Calculated properties

* GaVI2Br in Cmcm, (010) surface: band alignment (HSE06, as a correction to r2SCAN+rVV10) (remark: about 0.4 eV less on a face of like energy; the crystal distorts in a learned potential) min(CBO, VBO) vs. Si (HSE06) 0.54 eV